PBEsol+DMFT run on hexagonal VPdGa [P-62m] finished: maximum long-time d-shell magnetic moment in the paramagnetic phase = 1.670 μB, largest unscreened (instantaneous) d-shell local moment = 2.477 μB, quasiparticle mass enhancement = 2.678
DFT (r2SCAN) run on orthorhombic YBO2Se [Cmc21] (remark: doubtful) finished: reciprocal of the direction-averaged inverse hole effective mass = 0.736 m0
DFT (r2SCAN) run on tetragonal AgHg2ScSe4 [I-42m] finished: reciprocal of the direction-averaged inverse hole effective mass = 1.552 m0
PBEsol+D3(BJ) run on tetragonal Ga2AlNP2 [I-4m2] (remark: doubtful: it includes the strain energy of another functional's geometry) finished: heat of formation = -0.31 eV per atom
DFT (r2SCAN) run on tetragonal CdTl2Cl2 [I4/mmm] (remark: without LO-TO splitting) finished: highest-frequency Γ mode without LO–TO splitting = 145 cm⁻¹
DFT (r2SCAN) run on cubic MgPtCuGa [F-43m] finished: DOS near EF (about ±0.2 eV) = 0.284 states/eV per atom, average Fermi velocity = 11.21 10⁵ m/s
hybrid DFT (HSE06) run on Na2MoBr6 [R-3], -4.5% uniaxial strain along [11-20] (remark: doubtful) finished: theoretical energy band gap = 1.12 eV
hybrid DFT (HSE06) run on LiClF2 [P63/mmc] finished: theoretical energy band gap = 3.65 eV
HLE16 run on hexagonal CaHOBr [P63mc], lattice fixed to that of SrHOBr finished: theoretical energy band gap = 5.82 eV
PBE0 run on rhombohedral Ca2AuP [R3m], lattice fixed to that of Ba2AuP finished: theoretical Eg^dir = 2.476 eV
PET-MAD-S 1.6 (machine-learned potential) run on monoclinic In2GaAlSe4 [C2], (001) biaxial strain, ε∥ = +4.5%, ε⊥ = 0 (remark: doubtful: it relaxed to a cell whose proportions differ from the given one's by over 8%) finished: strain energy = 17.56 meV/atom, mean biaxial stress (tension positive) = 1.995 GPa
DFT (r2SCAN) run on rhombohedral Ba2CuO2F [R-3m], ε_biax = +1% in the (0001) plane finished: lattice parameter a = 4.266 Å, cell parameter along the c axis = 24.62 Å, mass density = 4.997 g/cm^3, avg. NN distance rNN = 2.239 Å, d_min(Cu–first shell) = 1.789 Å, d_max from Cu to its first coordination shell = 1.789 Å
DFT-PBEsol run on cubic CuSi [Pm-3m] finished: V/N = 13.1 Å3/atom
DFT (r2SCAN) run on MgBi2O6 [C2/m] (remark: doubtful) finished: reciprocal of the direction-averaged inverse hole effective mass = 2.662 m0
GW (G₀W₀@PBE) run on rhombohedral ScAlN2 [R3m], pressurized to 16 GPa finished: theoretical Eg^dir = 4.393 eV
DFT (r2SCAN) run on CsIrTe2 [P-3m1] finished: V/N = 31.2 Å3/atom
DFT-PBEsol run on trigonal RbLiZnF6 [P312] (remark: doubtful: a missing or small moment may come from starting with too little spin, or none) finished: lowest zone-centre optic mode frequency (negative when imaginary) = 62.40 cm⁻¹
PET-MAD-S 1.6 (machine-learned potential) run on cubic Rb2ZrI6 [Fm-3m] finished: heat of formation = -1.57 eV per atom
rev-vdW-DF2 run on monoclinic NiBi2 [C2/m], uniaxial [001] strain of +2.4% finished: DOS near EF (about ±0.2 eV) = 0.526 states/eV per atom, strain energy = 2.681 meV/atom, longitudinal stress in uniaxial tension (+) or compression (−) = 1.202 GPa
MVS run on SnSi7 [Cmm2] finished: theoretical Eg^dir = 0.569 eV
PET-OMAD-S (machine-learned potential) run on monoclinic ZrVC [C2/m] finished: V/N = 13.6 Å3/atom
DFT (r2SCAN) run on trigonal MgCd3Hg2Te6 [P3m1] finished: lattice parameter a = 4.628 Å, cell parameter along the c axis = 22.73 Å, mass density = 6.020 g/cm^3, avg. NN distance rNN = 2.832 Å, d_min(Hg–first shell) = 2.841 Å, d_max from Hg to its first coordination shell = 2.854 Å
QSGW run on tetragonal Ge3Si5 [I-42m] finished: theoretical Eg^dir = 1.182 eV
DFT (r2SCAN) run on orthorhombic SnSi5Ge4 [Imm2] finished: heat of formation = 0.06 eV per atom